* clean Cu(111), surface Cu atom (bonded to H and 9 Cu, and to Si of the adsorbate; 0.1 Å above the adsorbate-free surface's top heavy atom) beside the adsorbed product of the step SiH2Cl* → SiH2* + Cl* (earlier: SiH2Cl2 dissociates at its bond to Cl), 1.14 nm⁻² coverage: r2SCAN+rVV10 (remark: the product may have lower forms) r(Cu-H) 1.72 Å, minimum Cu–Cu bond length 2.48 Å, longest Cu–Cu bond 2.66 Å, d(Cu–Si_ads) 2.33 Å